DFT results

Formula  System  Method  Remark  O 1s binding energy shift in the initial-state approximation, relative to the O mean in the pristine film [eV]  ΔE_B(O 1s, initial state) with respect to the same site in the defect-free cell [eV]
amorphous GaZnO_x (Ga/Zn = 2/1)  O atom (bonded to 2 Ga and 1 Zn; 3.60 Å from the defect) at interstitial H (charge +1; as a hydroxyl; nearest metals Ga at 2.5 Å, Zn at 2.6 Å, Ga at 3.2 Å, Zn at 3.3 Å and Ga at 3.3 Å)  r2SCAN  not checked against measurements; a learned potential made the glass; includes a lasting rearrangement of the glass; without the cell's charged background, about 0.2 eV higher per unit of positive charge; with the core hole its sign may differ  -0.30  0.33
amorphous InZnO_x (In/Zn = 1/3)  O atom (of a hydroxyl; neighbours Zn at 2.03 Å (which has 5 O), In at 2.23 Å (5 O); H at 0.977 Å; 0.98 Å from the defect) at two interstitial H from a split H2 (charge 0; as one H on metal and a hydroxyl; the metals nearest to either H are Zn at 1.6 Å, Zn at 1.7 Å, Zn at 2.5 Å, Zn at 2.5 Å and In at 2.7 Å)  r2SCAN  not checked against measurements; a learned potential made the glass; includes a lasting rearrangement of the glass; with the core hole its sign may differ  0.43  0.53
amorphous InGaO_x (In/Ga = 1/2)  O atom (bonded to 1 In and 2 Ga; 3.79 Å from the defect) at interstitial H (charge +1; as a hydroxyl; nearest metals Ga at 2.3 Å, Ga at 2.5 Å, Ga at 2.6 Å, In at 2.8 Å and In at 2.9 Å)  r2SCAN  not checked against measurements; a learned potential made the glass; without the cell's charged background, about 0.2 eV higher per unit of positive charge; with the core hole its sign may differ  -0.08  0.14
amorphous mixed oxide of indium, gallium and zinc in the atomic proportions 3:2:1  O atom (bonded to 2 In and 1 Ga; 2.87 Å from the defect) at an O vacancy holding two H (charge 0; as two H on metals; the missing O was bonded to 2 In, 1 Ga and 1 Zn; nearest metals Zn at 1.7 Å, Ga at 2.0 Å, In at 2.8 Å, In at 2.8 Å and In at 3.2 Å)  r2SCAN  not checked against measurements; a learned potential made the glass; includes a lasting rearrangement of the glass; with the core hole its sign may differ  -0.07  0.01